DFT results

r²SCAN run on double perovskite Ca2InOsO6 finished: field gradient Vzz (Os) = -2.48 ×10²¹ V/m², field gradient's asymmetry (Os) = 0.88, quadrupole coupling size (Os) = 51.6 MHz, highest NQR line (Os) = 28.9 MHz
HSE06 with spin–orbit coupling run on Ba2AgSbO6 [I4/m] finished: undoped Seebeck coefficient (900 K) = -372 μV/K
r²SCAN+rVV10 run on Nd3Te4 [I-43d] finished: bulk over shear modulus = 2.61
r²SCAN run on aluminium orthophosphate (AlPO4) [I-4], calculated at 300 K finished: lattice thermal conductivity = 9.3 W/(m K), isotopically pure lattice thermal conductivity = 9.3 W/(m K), lattice thermal conductivity in 100 nm grains = 7.7 W/(m K), lattice thermal diffusivity = 5.8 mm²/s, heat capacity weighted anharmonic linewidth percent of frequency = 2.2